formula  system  theory  remark  site-projected s spin magnetisation (PAW sphere) [electrons]  p-projected spin density integrated over the atomic PAW sphere [electrons]  spin-up minus spin-down d occupation in the atom's PAW sphere [electrons]
amorphous InGaZnO$_4$ (a-InGaZnO$_4$)  In atom (neighbours O at 2.02, 2.05, 2.08, 2.32 and 2.33 Å; nearest metal Ga at 3.13 Å; 5.38 Å from the defect) at an O vacancy (charge +1; the missing O was bonded to 1 Ga and 2 Zn; nearest metals Zn at 1.8 Å, Zn at 2.6 Å, Ga at 3.5 Å, Zn at 3.6 Å and Zn at 3.6 Å)  HSE06 on r²SCAN geometries  a learned potential made the glass; it may ionize in a larger cell; this form is never the stable one in HSE06  0.001  0.000  0.000